Simulation summary

formula; system; functional; alloy formation energy referenced to the corresponding SnPtSe4 and SnPtS4 sheets [meV per atom]
SnPtSeS3; nanosheet; MACE-MPA-0 (machine-learned potential); -8.005